First-principles data

With r²SCAN, we obtain for Nd2BaO4 in Pnma, No. 62 an effective mass of holes in the a direction of 3.5 m0, a mh* along b of 5.1 m0 and an effective hole mass along the crystallographic c axis of 8.6 m0.

With r2SCAN+rVV10, we obtain for C13H16Ru in P-1, No. 2 a mh* at 14° from [11−1] of 8.2 m0, a mh* at 12° from [011] of 16 m0 and a mh* at 17° from [101] of 21 m0.

With r2SCAN+U, we obtain for FeCo2GeO6 in R3, No. 146 a hole effective mass in the ab plane of 8.7 m0 and an effective hole mass along the crystallographic c axis of 4.8 m0.

Calculations on Ba3Al2As4 in Pnma with r2SCAN+rVV10 yield an effective mass of holes in the a direction of 0.91 m0, an effective hole mass along the crystallographic c axis of 1.4 m0 and a mh* along b of 2.0 m0.

Calculations on Cs4HBr2F in P2/m, No. 10 with r2SCAN+rVV10 yield a mh* along b of 4.8 m0, a hole effective mass mh* at 10° from [001] of 5.5 m0 and a hole effective mass at 10 degrees from the direction perpendicular to the bc plane of 7.9 m0.

With r2SCAN+U, we obtain for MoScSr2O6 in P-1, No. 2 a mh* at 20° from [011] of 3.2 m0 and a mh* at 20° from [101] of 5.5 m0.

Calculations on CaMn4O8 in P-1 with r2SCAN+U yield a mh* at 19° from [10−1] of 1.2 m0, a hole effective mass mh* at 14° from [001] of 3.4 m0 and an effective mass of holes at 2° to the ac-plane normal of 41 m0.

With r²SCAN, we obtain for ScRbSiO4 in P2_1/m, No. 11 a mh* along b of 1.2 m0 and an effective mass of holes at 8° to the a-axis of 36 m0.

Calculations on cesium fluorochromate in Cc, No. 9 with r²SCAN yield an effective mass of holes in the a direction of 7.2 m0, a mh* along b of 9.0 m0 and an out-of-plane hole effective mass (⊥ ab) of 19 m0.

Calculations on PtNi3Tl2S6 in P-3m1, No. 164 with r²SCAN yield a hole effective mass in the ab plane of 1.1 m0 and an effective hole mass along the crystallographic c axis of 0.78 m0.

Calculations on Tl3TbBi2Te6 in C2/m with r2SCAN+rVV10 yield a hole effective mass mh* at 5° from the (001) normal of 0.41 m0, an effective mass of holes at 5° to the a-axis of 0.74 m0 and a mh* along b of 1.0 m0.

Calculations on AlUTiO6 in P-31c with r2SCAN+U yield a hole effective mass in the ab plane of 16 m0.

With r2SCAN+rVV10, we obtain for AuCaBr4 in P2_1/c, No. 14 a hole effective mass at 25 degrees from the direction perpendicular to the bc plane of 2.6 m0, a mh* at 6° from [10−1] of 3.6 m0 and a mh* along b of 20 m0.

Calculations on ZnMnCr2F8 in C2/m with r2SCAN+U yield a mh* along b of 28 m0 and a mh* at 20° from [10−1] of 42 m0.

Calculations on C16H12ClNO3 in P-1, No. 2 with r2SCAN+rVV10 yield an effective mass of holes at 8° to the b-axis of 8.7 m0.

Calculations on Fe3MnBi4O12 in P1, No. 1 with r2SCAN+U yield a mh* at 29° from [1−1−1] of 2.9 m0, a mh* at 18° from [1−11] of 8.4 m0 and a mh* at 19° from [11−1] of 20 m0.